BaFeSeO6 [C2], spins parallel
functional: DFT-HSE06
highest spin moment of any atom: 1.909 μB